Computed values

crystal & symmetry & case & method & remark & result \\
\hline
HfTaNb & P3m1 & (11-20) face, 4.7 Å thick & r2SCAN+SOC & - & work function 4.4 eV \\
Al2GeS & I-42d & (110) surface, 3.9 Å film & DFT (PBEsol) & - & surface energy σ 0.6 J m⁻² \\
Fr2ScTlBr6 & Fm-3m & neutral Sc-on-Br antisite, 30-atom cell, from the pure elements & hybrid DFT (HSE06) & doubtful: it includes the strain energy of another functional's geometry & ΔEf 6.1 eV \\
Au3In2Bi & Cmcm & (010) face, 7.7 Å thick & GAM & - & D(E) averaged from about 0.2 eV below to about 0.2 eV above EF 0.577 states/eV per atom \\
Cd5ZnS5Se & R3 & Te substituting for S (site 3 of 3), 1 in 10 & hybrid DFT (HSE06) & - & theoretical largest gap near EF 1.761 eV; theoretical energy separation between the highest filled and lowest empty states 1.761 eV \\
Ga5PAs3Sb & R3m & Bi substituting for As (site 1 of 3), 1 in 12 & MACE-MPA-0 (machine-learned potential) & - & ΔE_sub 1.1 eV \\
BaEu3H4Cl4 & I4mm & - & PET-OMat-S (machine-learned potential) & - & isotropic aggregate VS 1.917 km s⁻¹; elastic Debye temperature θD 233.7 K \\
NiPt2Ag5 & Cmmm & - & DFT (r2SCAN) & - & average nearest-neighbor distance around Ni (CN = 12) 2.799 angstrom \\